r2SCAN meta-GGA run on MgSi2O5 [Cmme] finished: calculated electronic band gap = 5.7 eV